Calculated properties

MACE-MPA-0 (machine-learned potential) run on SrScHfPt2 [I-4m2] finished: lowest zone-centre optic mode frequency (negative when imaginary) = 75.87 cm-1
r²SCAN run on Fe4Co3PtNi2 [P4mm] finished: lowest zone-centre optic mode frequency (negative when imaginary) = 75.84 cm-1
PBEsol run on Nb8Co [I4/mmm] finished: lowest zone-centre optic mode frequency (negative when imaginary) = 108.2 cm-1
PBEsol run on Y3Si [Pnma] finished: lowest zone-centre optic mode frequency (negative when imaginary) = 49.83 cm-1
PET-OMAD-S (machine-learned potential) run on CaMg5As4 [P-3m1] finished: lowest zone-centre optic mode frequency (negative when imaginary) = 63.13 cm-1
PBEsol run on La4Pd2Sn5 [C2/m] finished: lowest zone-centre optic mode frequency (negative when imaginary) = 61.54 cm-1
PBEsol run on Ba2ZnAl [R3m] finished: lowest zone-centre optic mode frequency (negative when imaginary) = 41.89 cm-1
PET-MAD-S 1.6 (machine-learned potential) run on Rb4HfTe4 [I-42m] finished: lowest zone-centre optic mode frequency (negative when imaginary) = 35.64 cm-1